Task: estimate the r2SCAN result for carbon dioxide [Fm-3m] (at 4 GPa).
Answer: theoretical bandgap 0.00 eV

Task: estimate the DD-PBE0 result for C5H16N2O10P2 [P-1].
Answer: theoretical bandgap 7.61 eV